crystal  case  theory  remark  computed mean energy of the second-lowest impurity band in the gap (above the valence band edge) [eV]  computed bottom of the second-lowest impurity band in the gap (above the valence band edge) [eV]  computed top of the second-lowest impurity band in the gap (above the valence band edge) [eV]  filling of the second-lowest impurity band in the gap [%]  share on Bi of the second-lowest impurity band in the gap [%]  share on Bi's neighbors of the second-lowest impurity band in the gap [%]
3C-SiC (F-43m) with Bi on 1.56% of the C sites (7.6×10²⁰ cm⁻³)  periodic array of neutral dopants, at the undoped r2SCAN lattice, no spin-orbit coupling  TASK on r²SCAN geometries  not checked against measurements; the valence band edge is ill-defined  0.42  0.22  0.59  100  27  13